| formula | space group | system | functional | density of electronic states g(E) within roughly 0.2 eV on either side of the Fermi level [states/eV per atom] |
|---|---|---|---|---|
| MoV4P5 | R-3m | at 8 GPa | LDA | 0.929 |
| Cr3Si-type Mo3Pt | - | - | PBEsol | 1.020 |